When one NO molecule in densified SiO₂ glass (most favorable site in one cell, center to nearest glass atom 2.82 Å before insertion, shortest contact after insertion 2.65 Å for N–O) is calculated with PBE0-D3(BJ) on r2SCAN+rVV10 geometries (remark: not checked against measurements; the glass is a bond-switching model; the search can miss sites where the gas takes an electron or reacts), the ΔE_sol (free gas → dissolved state, negative if exothermic) is -0.02 eV.